| Formula | Space group | System | Theory | Remark | Result |
|---|---|---|---|---|---|
| gas-phase reaction SiH2Br2 → SiHBr + HBr | - | - | transition-state theory on ωB97M-V | not checked against measurements | log10 of the high-pressure rate constant in s⁻¹ (200 °C) -16.0; log10 of the high-pressure rate constant in s⁻¹ (300 °C) -10.7; log10 of the high-pressure rate constant in s⁻¹ (400 °C) -7.0 |
| reaction Nb(SH)5(g) + e⁻ → Nb(SH)4⁺(g) + SH⁻(g) + e⁻ | - | - | PBE0-D3(BJ)//ωB97X-D3(BJ) | not checked against measurements | thermochemical threshold energy at 0 K 7.14 eV |
| Al(CH3)2Cl adsorbed on Al-terminated γ-TiAl(110) precovered with 8.8 Cl per nm² | - | slab area 1.37 × 10⁻¹⁴ cm² per cell | rev-vdW-DF2 | the surface itself rearranges; the layer rearranges into a lower form than its reference; an adsorbed state may be short-lived; the search may have missed a lower arrangement of the layer; may include a further rebuilding of the surface; the layer is metastable | Al-C bond length within the adsorbate 1.95 Å; Al-Cl bond length within the adsorbate 2.14 Å |
| hexagonal lanthanum sesquioxide | P-3m1 | carbon-for-oxygen substitution (C_O), net charge -1, total spin 1/2, O site coordinated by 6 La at 2.73 Å on average, approximate point group D3d | DD-PBE0 on HSE06 geometries | - | net spin on all the C atoms 0.80 electrons; net spin on all the La atoms 0.13 electrons; net spin on all the O atoms 0.08 electrons |